DFT results

Formula  Space group  Case  Functional  Remark  Isotropic ¹⁹³Ir hyperfine coupling a [MHz]
4H-carborundum  P6₃mc  Irᵢ, 4H polytype, charge 0, spin 1/2, about C1 symmetry, nucleus: Ir with 3 C at 1.93 to 2.15 Å and 5 Si at 2.14 to 2.60 Å, part of the defect, 1.93 Å from the atom with the most spin  hybrid DFT (HSE06)  transition-metal guests' couplings missed their lab check; much of the isotropic part may be the PAW potential's error; the PAW potential made test molecules' isotropic parts too large; the orbital term is left out, and may be large; the isotropic part lacks core polarization; in a test radical the isotropic part was over 25% off the all-electron value  -41.5